{"formula": "C5H7F2N5", "sg": "Pnma", "xc": "HSE06+D3", "computed band gap [eV]": 4.52}
{"formula": "C14H12N2S4", "sg": "P-1", "case": "at 2 gigapascals", "xc": "r2SCAN+D3(BJ)", "orientationally averaged effective hole mass (harmonic average) [m_e]": 2.586}
{"formula": "Pd5Ag2Te", "sg": "I4mm", "case": "+2.4% [001] uniaxial strain", "xc": "optB88-vdW", "density of states within about 0.2 eV of the Fermi energy [states/eV per atom]": 0.493}
{"formula": "BaAs3", "sg": "P21/c", "case": "same cell size and shape as BaP3", "xc": "hybrid DFT (HSE06)", "computed band gap [eV]": 1.34}